| crystal | space group | case | method | remark | result |
|---|---|---|---|---|---|
| dangling bond on a silicon atom with two Si and one O nearest neighbors, in the vicinity of the HfO2/Si(001) interface | - | 0.6 Å into the Si from interface 2, the lower (001) face of Si against HfO2 | DFT-HSE06 | one site in one model; this method failed its lab check | Hubbard U of the defect level, U_eff, with q = 0 as the middle charge state 0.68 eV |
| Pd3P | Pnma | r2SCAN structure, axes c < a < b | DFT-PBEsol | - | ρλ along the a axis at constant λ 16.1 ×10⁻¹⁶ Ω m²; product of bulk resistivity and electron mean free path for current along b, with constant mean free path 18.9 ×10⁻¹⁶ Ω m²; c-axis ρ₀λ figure of merit in the constant-mean-free-path approximation 16.4 ×10⁻¹⁶ Ω m²; resistivity-mean free path product ρλ in the constant-λ approximation (from the orientationally averaged conductivity) 17.0 ×10⁻¹⁶ Ω m² |
| GaAs (F-43m) with Mg on 3.12% of the Ga sites (6.9×10²⁰ cm⁻³) | - | periodic array of neutral dopants, at the undoped r2SCAN lattice, no spin-orbit coupling | LAK on r2SCAN geometries | not checked against measurements | free-hole-to-acceptor ratio p/NA 1 |
| aqueous oxidation of the Si-Si bond of SiH-Si under the dimer of a nine-atom cage cut from Si(100) and capped with H (a cluster model of silicon) by peracetic acid | - | 3 further explicit waters, etchant at 1 mol/L, one-step oxidation | ωB97M-V/SMD//B3LYP-D4 | this method missed its lab check | electronic energy of the entrance-channel complex relative to the separated-reactant asymptote -33.1 kJ mol⁻¹; electronic energy of the transition state relative to the separated reactants (2 Si-O bonds form, Si-Si breaks, O-O breaks and 4 H transfers) 58.0 kJ/mol; electronic energy change from the isolated reactants to the product complex -515.8 kJ mol⁻¹ |
| a-InGaZnO4 (cooling rate 3 K/ps) | - | O atom (bonded to 2 Ga and 1 Zn; to 1 In, 2 Ga and 1 Zn without the defect; 2.56 Å from the defect) at an O vacancy (charge +2; the missing O was bonded to 1 Ga and 2 Zn; nearest metals Ga at 2.0 Å, Zn at 2.1 Å, Zn at 2.7 Å, Ga at 3.1 Å and Ga at 3.1 Å) | DFT-r2SCAN | not checked against measurements; a learned potential made the glass; the structure isn't a minimum in HSE06; includes a lasting rearrangement of the glass; without the cell's charged background, about 0.2 eV higher per unit of positive charge; with the core hole its sign may differ | initial-state ΔBE(O 1s) vs. the O mean in the defect-free film -0.08 eV; defect-induced initial-state shift in the O 1s binding energy of the same atom -0.09 eV |
| rupture of the silicon–silicon bond in a Si(SiH3)F2-SiH3 cluster representing silicon by HO2⁻ in aqueous medium without loss of the oxygen–oxygen bond | - | 3 further explicit waters, etchant at 1 mol/L, associative path | B3LYP-D4/C-PCM | this method missed its lab check; rough, as its top isn't a saddle | ΔG at 25 °C from the lower to the upper of the two points defining the ωB97M-V barrier 60.9 kJ mol⁻¹ |
| hexagonal SiC | P6_3mc | Si PKA, 4H polytype, on one of the polytype's inequivalent sites, bonded to 4 C, 192-atom cell at 0 K, kicked along [0.83 -1 0.17 -0.06], 51° from pointing at a bonded neighbour, on a line that passes 0.6 Å from the C atom 3.6 Å ahead | r2SCAN molecular dynamics | not checked against measurements; from the kinematics of one head-on collision with a free atom | E_min of Xe ions to transfer Ed (any surviving defect) 84.6 eV; threshold electron energy for any lasting knock-on damage 439 keV |
| amorphous Ga-Zn oxide (Ga:Zn = 1:1) | - | O atom (neighbours Ga at 1.94 Å (which has 4 O), Zn at 2.05 Å (4 O), Zn at 2.09 Å (5 O), Zn at 2.10 Å (5 O)), defect-free, quenched sample 1 | HSE06 ΔSCF on r2SCAN geometries | not checked against measurements; a learned potential made the glass | O 1s XPS binding energy shift vs. the mean over O atoms in the defect-free film -0.09 eV |
| elementary step CFCOH* + * → CFCO* + H* on Cu(111) | - | - | rev-vdW-DF2 | this method missed its lab check | intrinsic activation energy of the surface step, from the adsorbed reactant 1.43 eV; saddle-point energy with respect to the gaseous reactant -1.25 eV |
| Si(111) with every top Si atom bearing a single H | - | etch step (*Si)3SiH + Cl2(g) → (*Si)3SiCl + HCl(g) (Cl2 replacing H), 1.15 nm² cell | r2SCAN+rVV10 | not checked against measurements | adsorption energy E_ads prior to reaction, with negative values for exothermic adsorption -0.23 eV; net reaction energy including product desorption, relative to the separated reactants -2.80 eV; energy of the adsorbed product state with respect to the separated reactants -2.89 eV; energy of the desorbed gaseous product relative to its adsorbed state 0.09 eV |
| H adatom on Ru(0001) precovered with 10.1 O atoms per nm² | - | 1.59 nm² cell | RPBE//rev-vdW-DF2 | the same calculation in rev-vdW-DF2 missed its lab check on clean surfaces; the clean surface's cell may differ in width | shift in adsorption energy vs. the clean surface (positive if weaker) 0.36 eV |
| (Ca, Si)-codoped w-GaN with Ca on 16.7% and Si on 16.7% of cation sites | - | (0001) film at +2% biaxial strain, one quasi-random Ga32Ca8Si8N48 cell | DFT-r2SCAN | not checked against measurements | kt^2 3.4 % |